Task: estimate the DD-PBE0 on HSE06 geometries result for Fe on B's site in BN (space group F-43m) (charge 0, spin 5/2, about Td symmetry, nucleus: B with 4 N at 1.56 Å, 3.61 Å from the atom with the most spin, mean of 6 alike).
Answer: isotropic component of the boron-11 hyperfine interaction -0.02 MHz, b(¹¹B) (A∥ = a + 2b) 0.53 MHz, nuclear quadrupole coupling constant of ¹¹B -0.04 MHz and integrated spin magnetization in the atom's Voronoi volume 0.000 electrons

Task: estimate the GGA-PBEsol result for the band of the O-H stretch of hydrogen-bonded OH bonded to Si (4 modes per cell) at the reacting site before the step O-H* + Hf(NMe2)4 → O-Hf(NMe2)3* + HNMe2 on β-Si3N4(0001) with 6.0 OH and 6.0 NH per nm² (1.5 nm² cell) (remark: not checked against measurements).
Answer: out-of-plane IR intensity per cell 59 km/mol

Task: estimate the ωB97X-D3(BJ) result for the oxidative addition Mo(CH2CHCHCH2)2(g) + CH4(g) → MoH(CH2CHCHCH2)2(CH3)(g).
Answer: d(C–H) of the broken bond in the product 2.09 Å, Mayer bond index for the cleaved C-H bond in the product 0.05, Mo-C distance in the product (new bond) 2.20 Å, MBO of the newly formed Mo–C bond in the product 1.02, Mo-H distance in the product (new bond) 1.67 Å and MBO of the newly formed Mo–H bond in the product 0.82

Task: estimate the optB86b-vdW on r²SCAN geometries result for Sc substituting for Ta in TaN (space group P-6m2) (remark: not checked against measurements).
Answer: defect formation energy of dissolved Sc, chemical potentials fixed by bulk Sc and bulk Ta -0.18 eV

Task: estimate the rev-vdW-DF2 result for the reaction RuCp2* → Ru(Cp)* + (Cp)* on Ru(0001) precovered with 3.8 CO per nm² (1.59 nm² cell) (remark: the saddle is mainly another motion than the bond's breaking).
Answer: ruthenium-carbon distance in the activated complex (bond being broken) 2.21 Å, ν_imag of the transition state (magnitude, slab frozen) 77 cm⁻¹, transition-state net Bader charge of the adsorbate 0.10 e and zero-point energy correction to the forward activation energy -0.08 eV

Q: What does r²SCAN+rVV10 give for a 4-layer stack of WSi2N4 in AbBcBbA CaAbAaC AbBcBbA BcCaCcB stacking (sites lettered from the bottom, anions in capitals)?
A: The interlayer distance between the facing atomic planes of layers 1 and 2 from the bottom is 2.997 Å, the interlayer distance between the facing atomic planes of layers 2 and 3 from the bottom is 2.993 Å and the interlayer distance between the facing atomic planes of layers 3 and 4 from the bottom is 2.997 Å.

Task: estimate the harmonic transition-state theory on RPBE//rev-vdW-DF2 result for WO2Cl2* → WO2Cl* + Cl* on O-precovered, Si-terminated tetragonal WSi2(112) (12.9 O/nm²) (1.24 nm² cell) (remark: the surface itself rearranges; may include a further rebuilding of the surface; any barrier to entering the layer is left out).
Answer: log10(reaction probability per collision from the gas) at 300 °C, site blocking by the layer ignored -18.4

Task: estimate the r²SCAN result for H migration by the interstitial mechanism in HfB2 (space group P6/mmm) (at the highest saddle for diffusion in three dimensions, H next to 2 B).
Answer: lower H vibrational frequency ħω normal to the jump path in a rigid host lattice 217 meV and vibrational quantum of H for the higher of two modes orthogonal to the reaction coordinate (rigid host) 270 meV

Task: estimate the HSE06+D3(BJ) result for an S vacancy with added F near the interface of amorphous SiO2 on monolayer MoS2 (1.5 Å into the monolayer MoS2 from interface 1) (remark: one site in one model; not checked against measurements).
Answer: binding energy (positive if bound) relative to interstitial F 0.3 Å into the amorphous SiO2 (Fermi level at the VBM of monolayer MoS2) 3.09 eV

Task: estimate the HSE result for the complex formed by a Ga antisite on the As site and an As vacancy defect in cubic GaAs (charge 0, spin 1/2, about C1 symmetry, nucleus: As with 4 Ga at 2.45 to 2.50 Å, 4.12 Å from the atom with the most spin).
Answer: quadrupole coupling constant e²qQ/h of ⁷⁵As 19.7 MHz, EFG asymmetry parameter η 0.78, integrated spin magnetization in the atom's Voronoi volume 0.063 electrons, l = 0 projected spin population in the atom's PAW sphere 0.003 electrons, p-orbital spin population in the atom's PAW sphere 0.033 electrons and d contribution to the site's PAW-sphere spin magnetisation 0.001 electrons

Task: estimate the HSE06 ΔSCF on r²SCAN+rVV10 geometries result for a C atom (in C9H21O3Ti; bonded to H, O and 2 C; one of 3 alike) of the adsorbed product of the step O-H* + Ti(OiPr)4 → O-Ti(OiPr)3* + iPrOH on amorphous Ta2O5 with 4.7 OH per nm² (coverage 0.79 per nm²) (remark: its lab check passed, but had no case like this; one small patch, and a learned potential made the glass; the surface is metastable, as it has a lower form; the product may have lower forms).
Answer: C 1s core-level binding energy (CLBE, from the surface's pre-adsorption vacuum level, aligned to one measured peak) 291.06 eV

Task: estimate the r²SCAN-D4/SMD//B3LYP-D4 result for the aqueous cleavage of the Hf-O bond of Hf(OH)3-OY(OH)2(H2O) (a cluster model of doped or mixed HfO2) by H2O2 (keeping its O-O bond) (3 further explicit waters, etchant at 1 mol/L, a path on which the metal first binds the new group) (remark: this method missed its lab check; includes the metal's uptake of water; the metal may hold too few waters; forms with a further bridge, which can be much lower, were left out).
Answer: relative free energy of the product complex (PC) at 25 °C, with the sum of the isolated reactants set to zero -106.7 kJ mol⁻¹

Task: estimate the ωB97M-V/SMD//B3LYP-D4 result for the second transition state in the aqueous oxidation of the Si-H bond of SiH(NH2)2-H (a cluster model of hydrogen-rich nitride or polysilazane) by H2O2 (3 further explicit waters, etchant at 1 mol/L, multistep oxidation; at this point: 2 H transfers).
Answer: Wiberg bond order (WBO) of the silicon–hydrogen bond to the leaving group 0.87, partial charge on the central Si from IAO population analysis 1.25 e and IAO-derived partial atomic charge on the H being displaced -0.21 e

Q: What does r²SCAN+rVV10 give for the reaction O-Si(SiCl3)Cl2* + OH → O-Si(SiCl3)Cl(OH)* + Cl (ligand's substitution by a radical; following O-H* + Si2Cl6 → O-Si(SiCl3)Cl2* + HCl; the grafted Si is bonded to one O of the surface; SiCl3 = trichlorosilyl) on α-cristobalite SiO2(101) with 4.9 single silanols per nm² (1.63 nm² cell)?
A: The highest occupied level of the slab relative to the vacuum level before the reaction is -7.78 eV, the vacuum-referenced LUMO level of the slab prior to the reaction is -1.76 eV and the change in the supercell dipole moment along the outward surface normal from the pre-reaction surface to the TS is 0.07 e Å.

Task: estimate the rev-vdW-DF2 result for N2H4(a) → 2 NH2(a) over Rh(100) (remark: not checked against measurements).
Answer: ΔE of reaction with adsorbates at infinite separation -1.85 eV

Task: estimate the ωB97M-V with measured sublimation enthalpies and rev-vdW-DF2's formation energy of the solid result for the reaction RhH(PF3)4(g) + Al(N(CH3)2)3(g) → RhAl(s) + HN(CH3)2(g) + 4 PF3(g) + 2 CH3NCH2(g) + H2(g) (remark: this method missed its lab check).
Answer: reaction enthalpy at 298 K 2.53 eV

Task: estimate the DD-r²SCAN result for the complex formed by Mg substituting for Hf and an interstitial H atom in ordered Hf0.5Zr0.5O2 (space group Pc) (net spin 1 μB at charge 0 and 0 μB at charge -1, in a metastable form at charge -1) (remark: one charge is never the lowest (negative U); such values missed their lab check).
Answer: classical (Franck-Condon) emission energy for radiative electron capture at charge 0 3.42 eV

Task: estimate the rev-vdW-DF2 on r²SCAN+rVV10 geometries result for individual V atom on a free-standing 1H-WSe2 membrane with a defect cut from its upper face by removing one W and three Se atoms bonded to it (remark: the same calculation in r2SCAN+rVV10 missed its lab check).
Answer: E_sheet + E_free atom − E_sheet+atom at the most stable site 6.45 eV and energy change from an adatom on the pristine sheet to the most stable site -4.68 eV

Q: What does PBEsol ΔSCF on r²SCAN+rVV10 geometries give for an O atom (in C9H21O3Ti; bonded to C and Ti, and to Hf of the surface) of the adsorbed product of the step O-H* + Ti(OiPr)4 → O-Ti(OiPr)3* + iPrOH on hydroxylated m-HfO2(001) slab with 7.6 bridge-bonded OH per nm² of surface (coverage 0.95 per nm²) (remark: its lab check passed, but had no case like this; the product may have lower forms)?
A: The O 1s core-level binding energy (CLBE, from the surface's pre-adsorption vacuum level, aligned to one measured peak) is 536.40 eV and the O 1s chemical shift referenced to the substrate's own O 1s line is 1.00 eV.

Task: estimate the HSE06 ΔSCF on r²SCAN geometries result for a Zn atom (neighbours O at 1.94, 2.00, 2.15 and 2.17 Å; H at 1.68 Å; nearest metal In at 2.88 Å; 1.45 Å from the defect) at an O vacancy holding one H (charge +1; as H on metal; the missing O was bonded to 2 In and 2 Zn; nearest metals Zn at 1.5 Å, In at 2.2 Å, In at 2.3 Å, Zn at 2.3 Å and Zn at 3.4 Å) in amorphous multicomponent oxide with In, Ga and Zn cations in a mole ratio of 3:1:1 (remark: not checked against measurements; a learned potential made the glass; without the cell's charged background, about 0.2 eV higher per unit of positive charge).
Answer: Zn 2p core-level shift (CLS) from the mean Zn binding energy in the pristine film 0.00 eV

Task: estimate the r²SCAN result for an O vacancy defect in wurtzite BeO (net spin 1 μB at charge -1 and 0 μB at charge -2) (remark: one charge is never the lowest (negative U); such barriers missed their lab check, and real ones can be far lower).
Answer: electron capture barrier Eb (classical, CCD, initial charge state q = -1) 0.29 eV and Marcus-theory energy barrier to electron capture, initial charge -1 0.12 eV

Task: estimate the r²SCAN ΔSCF on r²SCAN+rVV10 geometries result for a surface O atom (bonded to Ga, and to Si of the adsorbate; 0.4 Å above the adsorbate-free surface's top heavy atom) beside the adsorbed product of the step O-SiCl3* + H2O → O-SiCl2(OH)* + HCl (earlier: SiCl4 binds at O-H and loses Cl as HCl) on amorphous InGaZnO4 with 6.9 OH per nm² (coverage 0.86 per nm²) (remark: its lab check passed, but had no case like this; one small patch, and a learned potential made the glass; the surface is metastable, as it has a lower form; the product may have lower forms).
Answer: O 1s core-level binding energy (CLBE, from the surface's pre-adsorption vacuum level, aligned to one measured peak) 536.28 eV, O 1s chemical shift referenced to the substrate's own O 1s line 1.74 eV, initial-state O 1s chemical shift referenced to the substrate signal 0.48 eV and final-state relaxation term in BE(O 1s) − BE(substrate O 1s) 1.26 eV

Q: What does r²SCAN+rVV10 give for the ML ZrS2/ML Ga2Se3 vdW heterostructure (Ga2Se3 in the polar α-In2Se3 phase) (1×1 on 1×1 cells, the polar layer strained to fit, the polar layer's dipole towards ZrS2, which lies on its fourfold side) (remark: not checked against measurements; rough, as the gap is nearly or fully closed; a negative gap means that bands overlap)?
A: The calculated energy gap is 0.0 eV.

Task: estimate the DD-PBE0 on HSE06 geometries result for the complex formed by As substituting for Si and Ti substituting for Si in 4H-SiC (4H polytype, charge 0, spin 1/2, on the hexagonal site of Si and the quasi-cubic site of Si, about Cs symmetry, nucleus: C with 2 Si at 1.86 Å, 1 As at 1.89 Å and 1 Ti at 2.13 Å, 2.13 Å from the atom with the most spin).
Answer: A_iso(¹³C) -13.3 MHz, axial component b of the carbon-13 hyperfine tensor (A∥ = a + 2b) 0.91 MHz and integrated spin magnetization in the atom's Voronoi volume 0.023 electrons

Task: estimate the r²SCAN result for an O atom (bonded to 1 In and 3 Zn; 2.93 Å from the defect) at interstitial H (charge -1; as H on metal; nearest metals Zn at 1.6 Å, In at 1.9 Å, Zn at 2.2 Å, Zn at 3.1 Å and In at 3.2 Å) in amorphous indium-zinc oxide (1:5 In:Zn) (remark: such values missed their lab check; a learned potential made the glass; usually not the lowest form at this charge; includes a lasting rearrangement of the glass).
Answer: ¹⁷O quadrupolar coupling constant C_Q 3.11 MHz and EFG asymmetry parameter η 0.47

Q: What does DD-PBE0 on HSE06 geometries give for Ga on Ge's site next to a vacancy of O in rutile GeO2 (space group P42/mnm) (charge 0, spin 1/2, about Cs symmetry, nucleus: O with 3 Ge at 1.85 to 1.94 Å, 3.32 Å from the atom with the most spin, mean of 2 alike) (remark: this charge is never the stable one)?
A: The isotropic ¹⁷O hyperfine constant A_iso is -17.5 MHz, the ¹⁷O anisotropic HFCC A_aniso (A∥ = A_iso + 2A_aniso) is -3.05 MHz, the ¹⁷O nuclear quadrupole coupling e²Qq/h is 7.56 MHz and the integrated spin magnetization in the atom's Voronoi volume is 0.025 electrons.

Task: estimate the ωB97M-V/C-PCM//B3LYP-D4 result for the aqueous oxidation of the Ge-Ge bond of GeH(GeH3)2-GeH3 (a cluster model of germanium) by H2O2 with HCl (3 further explicit waters, etchant at 1 mol/L, its parts already together, one-step oxidation) (remark: this method missed its lab check; probably too high, as this functional overestimates saddles with a long O-O bond).
Answer: ΔG‡ (separated-reactant reference), 2 Ge-O bonds form while Ge-Ge and O-O break and H transfers, 25 °C 157.0 kJ mol⁻¹

Q: What does HSE give for an interstitial Ta atom in α-Al2O3 (space group R-3c) (net spin 0 μB at charge +3 and 1 μB at charge +2, in a metastable form at charge +2) (remark: one charge is never the lowest (negative U); it has rearranged away from the named sites; such values missed their lab check)?
A: The emission FWHM at 0 K for electron capture in charge state +3 is 0.66 eV and the 0 K emission peak width (FWHM) for capture of a VBM hole by the +2 charge state is 0.69 eV.

Task: estimate the GGA-PBEsol result for Hf-doped wurtzite AlN with Hf on 6.25% of cation sites and charge-compensating vacancies on 2.08% of cation sites ((0001) film at 0% biaxial strain, one quasi-random Al44Hf3N48 cell, uniform polarization reversal through the layered hexagonal structure) (remark: the same calculation in r2SCAN+rVV10 missed its lab check; real films switch at far lower fields).
Answer: intrinsic coercive field from max. dE/dP along the path, forward switching 27.0 MV/cm and intrinsic coercive field from the maximum slope of the switching path, backward 26.9 MV/cm

Q: What does GGA-PBEsol give for the band of the N-H stretch of NH bonded to C and two Co (one mode per cell) at the reacting site after the step aniline → NHPh* + H* (aniline dissociates at a bond to H) on clean Co(0001) (0.8 nm² cell) (remark: the product may have lower forms)?
A: The mean bond length ⟨r⟩ of the stretching bonds is 1.036 Å.

Task: estimate the rev-vdW-DF2 result for the reaction Ni(dmap)2* → Ni(CH3N(CH3)CH2C(CH3)O)(dmap)* + H* on Al/Ni-terminated NiAl(110) precovered with 1.8 dmap per nm² (1.64 nm² cell, dmap: 1-dimethylamino-2-propoxide) (remark: this method missed its lab check on clean surfaces' barriers; the barrier may be too high, as the path starts above the reactants' lowest state; the layer rearranges into a higher form than its reference, and a lower one may exist; the search may have missed a lower arrangement of the layer).
Answer: activation energy from the adsorbed reactant 1.56 eV and apparent activation barrier, referenced to the gas-phase reactant 0.82 eV

Task: estimate the r²SCAN with half a core hole result for an O atom (neighbours Ga at 1.82 Å (which has 5 O), Ga at 1.92 Å (5 O), Ga at 1.98 Å (5 O); 2.2 Å from the defect) at an O vacancy (charge 0; the missing O was bonded to 3 Ga; nearest metals Ga at 1.4 Å, Ga at 1.5 Å, Ga at 2.8 Å, Ga at 3.2 Å and Ga at 3.3 Å) in Ga2O3 (amorphous) (1 eV broadening, energy scale calibrated to ZnO's measured peak) (remark: not checked against measurements; a learned potential made the glass).
Answer: O K-edge XAS peak cross-section (1st of 3 peaks) 1.48 Mb, peak absorption cross section at the oxygen K edge (2nd peak out of 3) 0.86 Mb and oxygen K-edge X-ray absorption cross section at peak 3 of 3 0.91 Mb